{"compound": "Ir", "space_group": "Fm-3m, no. 225", "system": "free-standing 2.32 nm thick (110) film, 17 ML thick", "method": "PBEsol on rescaled r²SCAN geometries", "remark": "this method missed its lab check on elements' work functions", "work function Φ [eV]": 5.01}
{"compound": "a-In2O3", "system": "In atom (bonded to 5 O at 2.09 to 2.17 Å) (the lower in coupling of 2 such), melt-quench model no. 3, without defects", "method": "HSE06 on r²SCAN geometries", "remark": "such values missed their lab check, which had only other elements; a learned potential made the glass", "QCC C_Q for In-115 [MHz]": 128}
{"compound": "clean Ge0.875Sn0.125(001)-2×1, strained to the lattice of Ge (−1.9%)", "system": "reaction Si2H6(g) → Si2H5* + H* (dissociative adsorption) at the two atoms of one dimer (bare Ge and bare Ge), 2.56 nm² cell", "method": "transition-state theory on RPBE//r²SCAN+rVV10", "remark": "r2SCAN+rVV10 missed its lab check on barriers; one random arrangement of the alloy", "log10 of the reaction rate per free site in s⁻¹ from the gas at 1 Torr and 300 °C": -5.5, "log10 of the reaction rate per free site in s⁻¹ from the gas at 1 Torr and 400 °C": -4.4, "log10 of the reaction rate per free site in s⁻¹ from the gas at 1 Torr and 500 °C": -3.6}
{"compound": "amorphous SiO2 with 4.1 OH per nm²", "system": "C atom (in C8H25MoN4; bonded to 3 H and N; one of 8 alike) of reacted Mo(NMe2)4 (turned into C8H25MoN4 (with H from the slab, on O)), coverage 0.69 per nm²", "method": "HSE06 ΔSCF on r²SCAN+rVV10 geometries", "remark": "not checked against measurements; one small patch, and a learned potential made the glass; the surface is metastable, as it has a lower form; other products may be lower", "core-level C 1s binding-energy shift (relative to C bonded to 3 H and N in gaseous Mo(NMe2)4) [eV]": -0.30}
{"compound": "the gas-phase dissociation Y(SMe)3 → Y(SMe)2 + SMe", "method": "B2GP-PLYP-D3(BJ)//ωB97X-D3(BJ)", "remark": "not checked against measurements", "energy required to break the bond at T = 0 K [eV]": 3.89}
{"compound": "gas-phase reaction Ti(NEt2)(OMe)3 → Ti(NHEt)(OMe)3 + C2H4", "method": "ωB97M(2)//PBE0-D3(BJ)", "remark": "not checked against measurements", "ΔH‡ (298 K), one step [kJ/mol]": 277.0}
{"compound": "gas-phase dissociative electron attachment e⁻ + Hf(MeCp)(NMe2)2 → Hf(MeCp)(NMe2) + NMe2⁻", "method": "PBE0-D3(BJ)//ωB97X-D3(BJ)", "remark": "not checked against measurements; a ground state's spin is unsure", "reaction threshold energy from thermochemistry at 0 K [eV]": 3.50}
{"compound": "amorphous phase of In-Ga-Zn-O with 3:1:1 cation stoichiometry", "system": "O atom (of a hydroxyl; neighbours Ga at 2.04 Å (which has 5 O), In at 2.28 Å (5 O), In at 2.34 Å (6 O); H at 0.979 Å; 0.98 Å from the defect) at interstitial H (charge +1; as a hydroxyl; nearest metals Ga at 2.5 Å, Zn at 2.6 Å, In at 2.7 Å, In at 2.9 Å and In at 3.1 Å), broadening = 1 eV, energy calibrated to expt. ZnO peak", "method": "LAK with a full core hole on r²SCAN geometries", "remark": "such values missed their lab check; a learned potential made the glass", "leading-edge position of the O K-edge XAS at σ_abs = 0.25 Mb [eV]": 533.62, "E_centroid (O K-edge XAS, 528–548 eV) [eV]": 539.16, "O K-edge XAS peak position (1st of 2 peaks) [eV]": 536.1, "E_peak (O K-edge XAS, 2nd of 2 peaks) [eV]": 539.4}
{"compound": "gas-phase reaction SnH3(vinyl) → SnH3 + vinyl", "method": "a collision-limit estimate on ωB97M-V//PBE0-D3(BJ)", "remark": "not checked against measurements", "upper-bound log10 k(p→∞) at 200 °C, with k in s⁻¹": -16.4, "upper-bound log10 k(p→∞) at 300 °C, with k in s⁻¹": -10.4, "upper-bound log10 k(p→∞) at 400 °C, with k in s⁻¹": -6.2}
{"compound": "Ce-doped polar orthorhombic ZrO2 (Pca2₁) with Ce on 6.25% of cation sites", "system": "(001) film, biaxial strain ε = 0%, one quasi-random cation arrangement in a Zr30Ce2O64 cell", "method": "r²SCAN+rVV10", "Z*(Ce), mean [e]": 5.54, "Z*(Zr), mean [e]": 5.41, "Z*(O), mean [e]": -2.71}
{"compound": "amorphous Ta2O5 with an OH density of 4.7 per nm², holding the product of O-H* + MoO2Cl2 → O-MoO2Cl* + HCl", "system": "reaction MoO2Cl* + H2 → MoHO2* + HCl, cell footprint 1.27 nm², gas pressure set to 10 Pa", "method": "transition-state theory on optB88-vdW//r²SCAN+rVV10", "remark": "not checked against measurements; one patch of a glass that a learned potential made; the precursor's own reaction is doubtful; the reference surface relaxed to a lower form; the slab has a lower form", "log10 of the site-normalised net rate (s⁻¹) at 150 °C, parallel reactions not considered": -14.6, "log10 of the site-normalised net rate (s⁻¹) at 250 °C, parallel reactions not considered": -11.4, "log10 of the site-normalised net rate (s⁻¹) at 350 °C, parallel reactions not considered": -9.2, "log10 of the site-normalised net rate (s⁻¹) at 450 °C, parallel reactions not considered": -7.6}
{"compound": "ReAl6", "space_group": "Cmcm, no. 63", "system": "Al-on-Re antisite defect", "method": "PBEsol + defect scattering theory", "remark": "not checked against measurements; only the initial slope, as a whole at.% may add far less; may not be converged with the cell's size", "direction-averaged residual resistivity per atomic percent in the dilute limit [μΩ cm per at.%]": 154}